First-principles data

Crystal, Space group, System, Theory, Remark, Result
Ba2Nb5O9, "P4/mmm, #123", "Se(O) defect (site 1 of 4), 1 in 18", HSE06, -, density of states within about 0.4 eV of the Fermi energy 0.156 states/eV per atom
NbW3Se6Te2, "Pm, #6", "neutral Va(W) defect (site 3 of 3), 24-atom cell", HSE06, "doubtful: the cells may differ in a second way, such as a distortion that only some of them made, so their differences needn't come from the stated change", density of states within about 0.4 eV of the Fermi energy 0.280 states/eV per atom
Sr2RuGaN, "P4/mmm, #123", "neutral Va(N) defect, 30-atom cell", HSE06, -, density of states within about 0.4 eV of the Fermi energy 0.483 states/eV per atom
Y4BiTe3, "Cmmm, #65", "neutral Va(Bi) defect, 32-atom cell", LDA, -, density of states within about 0.4 eV of the Fermi energy 0.599 states/eV per atom
Sn2Pt3S2Se8, "P3m1, #156", -, rVV10, -, density of states within about 0.4 eV of the Fermi energy 0.219 states/eV per atom
PtSeTe, "P3m1, #156", -, HSE06, -, density of states within about 0.4 eV of the Fermi energy 0.275 states/eV per atom
SrY2Sn9, P4/mmm, "Sb substituting for Sn (site 1 of 4), 1 in 18", r²SCAN, -, density of states within about 0.4 eV of the Fermi energy 0.478 states/eV per atom
Sr2Ir3PtGa4, "P-4m2, #115", -, GGA-PBEsol, -, density of states within about 0.4 eV of the Fermi energy 0.375 states/eV per atom
Hf3TiSe8, P-3m1, -, rev-vdW-DF2, -, density of states within about 0.4 eV of the Fermi energy 0.219 states/eV per atom; mixing energy relative to HfSe2 and TiSe2 in the P-3m1 structure 12.32 meV atom⁻¹
InGa5N5Sb, "P3m1, #156", "As(N) defect (site 3 of 5), 1 in 15", GGA-PBEsol, -, density of states within about 0.4 eV of the Fermi energy 0.118 states/eV per atom
MoSi7C8, "P3m1, #156", "Ge(Si) defect (site 3 of 7), 14.3% Ge", GGA-PBEsol, -, density of states within about 0.4 eV of the Fermi energy 0.121 states/eV per atom
PdNiSb, "F-43m, #216", "Si(Sb) defect, 1 in 8", HSE06, -, density of states within about 0.4 eV of the Fermi energy 0.463 states/eV per atom
YAg7Al5, C2, "Ga substituting for Al (next to 6 Ag and 4 Al), 1 in 10", r²SCAN, -, density of states within about 0.4 eV of the Fermi energy 0.274 states/eV per atom
SrCuAl2, "R-3m, #166", "Zr(Sr) defect, 1 in 8", LDA, -, density of states within about 0.4 eV of the Fermi energy 0.545 states/eV per atom
Hf3Co2Si2Ge, "Cmc2_1, #36", -, r²SCAN, -, density of states within about 0.4 eV of the Fermi energy 0.687 states/eV per atom; mixing energy relative to Hf3Co2Si3 and Hf3Co2Ge3 in the Cmcm structure 18.24 meV atom⁻¹
Ag6InGa8, "R-3, #148", "neutral Ga(Ag) defect, 30-atom cell", HSE06, -, density of states within about 0.4 eV of the Fermi energy 0.248 states/eV per atom
MgAg2Zn6, C2/m, -, HSE06, -, density of states within about 0.4 eV of the Fermi energy 0.222 states/eV per atom
Nb3Te4, P63/m, "Cu substituting for Nb, 1 in 12", rev-vdW-DF2, -, density of states within about 0.4 eV of the Fermi energy 0.455 states/eV per atom
Ti2TaAlC2, "P-3m1, #164", "Cd(Al) defect, 12.5% Cd", HSEsol, -, density of states within about 0.4 eV of the Fermi energy 0.269 states/eV per atom
NbWIr3Co3, "Amm2, #38", "Mn(Co) defect (site 2 of 2), 1 in 12", HSE06, -, density of states within about 0.4 eV of the Fermi energy 0.319 states/eV per atom; spin polarization near the Fermi level 24.21 %; total spin moment per cell 16.64 Bohr magnetons; maximum local spin moment 3.839 Bohr magnetons
La3NiIn5, "P31m, #157", "neutral Ni(In) defect (9-fold site), 27-atom cell", TASK, -, density of states within about 0.4 eV of the Fermi energy 0.447 states/eV per atom
ZrSnPt3Se10, "P3m1, #156", "Bi(Se) defect (site 7 of 10), 1 in 30", r²SCAN+D3(BJ), -, density of states within about 0.4 eV of the Fermi energy 0.182 states/eV per atom
Co2Ag3Cu3, "R-3m, #166", "Ni(Cu) defect (next to 6 Co and 6 Cu), 8.33% Ni", r²SCAN, -, density of states within about 0.4 eV of the Fermi energy 0.499 states/eV per atom; spin polarization near the Fermi level -46.41 %; maximum local spin moment 2.050 Bohr magnetons
Si6CSn3Ge2, C2, -, GGA-PBEsol, -, density of states within about 0.4 eV of the Fermi energy 0.117 states/eV per atom; mixing energy relative to Si6CGe5 and Si6CSn5 in the C2 structure 50.48 meV atom⁻¹
Bi-I, -, "Co(Bi) defect, 1 in 32", GGA-PBEsol, doubtful: it relaxed to a cell whose proportions differ from the given one's by over 8%, density of states within about 0.4 eV of the Fermi energy 0.476 states/eV per atom
epsilon-FeSi-type NiSi, -, -, HSEsol, -, density of states within about 0.4 eV of the Fermi energy 0.250 states/eV per atom
Ba2HfNbO6, "I4/mmm, #139", "Se(O) defect, 1 in 18", vdW-DF-C09, -, density of states within about 0.4 eV of the Fermi energy 0.251 states/eV per atom
SnGe4Si, "Pm, #6", -, rev-vdW-DF2, -, density of states within about 0.4 eV of the Fermi energy 0.069 states/eV per atom
LaNi2GeN, "C2/c, #15", "neutral Va(Ge) defect, 30-atom cell", r²SCAN+rVV10, -, density of states within about 0.4 eV of the Fermi energy 0.669 states/eV per atom
Fe5Co2Ni, "I4/mmm, #139", "neutral Ni(Co) defect, 32-atom cell", GGA-PBEsol, -, density of states within about 0.4 eV of the Fermi energy 0.943 states/eV per atom; spin polarization near the Fermi level -55.40 %; total spin moment per cell 68.12 Bohr magnetons; maximum local spin moment 2.699 Bohr magnetons
HfSeTe, "Cm, #8", "neutral Va(Hf) defect (next to 4 Se and 2 Te), 27-atom cell", HSE06+D3(BJ), -, density of states within about 0.4 eV of the Fermi energy 0.314 states/eV per atom
Ni3In7, "Im-3m, #229", "neutral Va(In) defect (4-fold site), 40-atom cell", GGA-PBEsol, -, density of states within about 0.4 eV of the Fermi energy 0.379 states/eV per atom